First-principles data

At the r²SCAN level, triclinic V$_3$W$_3$Mo (P$\bar{1}$) (remark: metallic, and in good metals electrons carry most of the heat) shows a Pugh's ratio B/G of 2.89, a longitudinal sound velocity of 5.40 km s⁻¹, a transverse wave speed c$_T$ of 2.63 km s⁻¹, a mean sound velocity v$_m$ of 2.96 km s⁻¹, a T$_D$ of 359 K and a glass limit of κ$_{lat}$ of 0.99 W m-1 K-1.

At the r²SCAN level, tetragonal SrN$_2$ (I4/mmm) shows a Pugh's ratio B/G of 1.98, a longitudinal sound velocity of 5.51 km s⁻¹, a transverse wave speed c$_T$ of 3.03 km s⁻¹, a mean sound velocity v$_m$ of 3.37 km s⁻¹, a T$_D$ of 403 K and a glass limit of κ$_{lat}$ of 1.0 W m-1 K-1.

According to r²SCAN, hexagonal NbCoIr (P6$_3$/mmc) (remark: metallic, and in good metals electrons carry most of the heat) has a Pugh's ratio B/G of 2.16, a longitudinal sound velocity of 5.56 km s⁻¹, a transverse wave speed c$_T$ of 2.97 km s⁻¹, a mean sound velocity v$_m$ of 3.32 km s⁻¹, a T$_D$ of 410 K and a glass limit of κ$_{lat}$ of 1.1 W m-1 K-1.

At the r²SCAN level, cubic Ba$_{12}$Pd$_6$Au (Im$\bar{3}$) (remark: metallic, and in good metals electrons carry most of the heat) shows a Pugh's ratio B/G of 1.92, a longitudinal sound velocity of 2.20 km s⁻¹, a transverse wave speed c$_T$ of 1.22 km s⁻¹, a mean sound velocity v$_m$ of 1.36 km s⁻¹, a T$_D$ of 119 K and a glass limit of κ$_{lat}$ of 0.22 W m-1 K-1.

At the r²SCAN level, tetragonal Y$_2$Ni$_4$ZnSi$_3$ (P$\bar{4}$m2) (remark: metallic, and in good metals electrons carry most of the heat) shows a Pugh's ratio B/G of 2.42, a longitudinal sound velocity of 5.94 km s⁻¹, a transverse wave speed c$_T$ of 3.07 km s⁻¹, a mean sound velocity v$_m$ of 3.43 km s⁻¹, a T$_D$ of 415 K and a glass limit of κ$_{lat}$ of 1.1 W m-1 K-1.

At the r²SCAN level, orthorhombic K$_2$PbCu(NO$_2$)$_6$ (Fmmm) shows a Pugh's ratio B/G of 2.97, a longitudinal sound velocity of 3.81 km s⁻¹, a transverse wave speed c$_T$ of 1.84 km s⁻¹, a mean sound velocity v$_m$ of 2.07 km s⁻¹, a T$_D$ of 257 K and a glass limit of κ$_{lat}$ of 0.73 W m-1 K-1.

At the r²SCAN level, monoclinic Ca$_2$IrGa$_2$ (C2/m) (remark: metallic, and in good metals electrons carry most of the heat) shows a Pugh's ratio B/G of 1.99, a longitudinal sound velocity of 3.98 km s⁻¹, a transverse wave speed c$_T$ of 2.18 km s⁻¹, a mean sound velocity v$_m$ of 2.43 km s⁻¹, a T$_D$ of 258 K and a glass limit of κ$_{lat}$ of 0.59 W m-1 K-1.

According to r²SCAN+rVV10, orthorhombic LaScSe$_3$ (Pnma) has a Pugh's ratio B/G of 1.90, a longitudinal sound velocity of 4.59 km s⁻¹, a transverse wave speed c$_T$ of 2.56 km s⁻¹, a mean sound velocity v$_m$ of 2.85 km s⁻¹, a T$_D$ of 292 K and a glass limit of κ$_{lat}$ of 0.64 W m-1 K-1.

At the r²SCAN+rVV10 level, monoclinic C$_2$H$_2$KN$_5$O$_2$ (P2$_1$/c) shows a Pugh's ratio B/G of 2.82, a longitudinal sound velocity of 3.85 km s⁻¹, a transverse wave speed c$_T$ of 1.89 km s⁻¹, a mean sound velocity v$_m$ of 2.12 km s⁻¹, a T$_D$ of 277 K and a glass limit of κ$_{lat}$ of 0.81 W m-1 K-1.

In experiments on GdCu2 (Imma), the Debye temperature is 198 K (polycrystal, calorimetric). At the r²SCAN level, orthorhombic GdCu$_2$ (Imma) (remark: metallic, and in good metals electrons carry most of the heat) shows a Pugh's ratio B/G of 4.08, a longitudinal sound velocity of 3.56 km s⁻¹, a transverse wave speed c$_T$ of 1.53 km s⁻¹, a mean sound velocity v$_m$ of 1.73 km s⁻¹, a T$_D$ of 197 K and a glass limit of κ$_{lat}$ of 0.54 W m-1 K-1.

According to r²SCAN+rVV10, monoclinic RbCr$_5$Te$_8$ (C2/m) (remark: metallic, and in good metals electrons carry most of the heat) has a Pugh's ratio B/G of 1.85, a longitudinal sound velocity of 3.39 km s⁻¹, a transverse wave speed c$_T$ of 1.90 km s⁻¹, a mean sound velocity v$_m$ of 2.12 km s⁻¹, a T$_D$ of 210 K and a glass limit of κ$_{lat}$ of 0.44 W m-1 K-1.

According to r²SCAN+rVV10, monoclinic SnCl$_4$ (P2$_1$/c) has a Pugh's ratio B/G of 1.53, a longitudinal sound velocity of 2.33 km s⁻¹, a transverse wave speed c$_T$ of 1.38 km s⁻¹, a mean sound velocity v$_m$ of 1.52 km s⁻¹, a T$_D$ of 146 K and a glass limit of κ$_{lat}$ of 0.29 W m-1 K-1.